SnHgCu2Se2STe (space group Cm); PET-MAD-S 1.6 (machine-learned potential); mean atomic volume 25.1 Å³/atom
Bi2O2Te (space group I4/mmm), +1.6% biaxial strain in the (001) plane; r2SCAN meta-GGA; mean atomic volume 20.7 Å³/atom
ordered In0.4Ga0.4Al0.2As (space group I-4m2); r2SCAN meta-GGA; mean atomic volume 25.0 Å³/atom
AgLaCoAl2 (space group P4/mmm); DFT-LDA; mean atomic volume 19.2 Å³/atom
Hf3SSe2Te3 (space group P3m1), -1.5% biaxial strain in the (0001) plane; r2SCAN+D3(BJ); mean atomic volume 26.8 Å³/atom
K2AgRhH6 (space group P-3m1); LAK; mean atomic volume 15.4 Å³/atom
ordered Zr0.5Ti0.5SiO4 (space group I-4m2); PET-MAD-S 1.6+D3(BJ) (machine-learned potential); mean atomic volume 10.3 Å³/atom
MgBeZn2Te4 (space group R3m); HISS; mean atomic volume 28.1 Å³/atom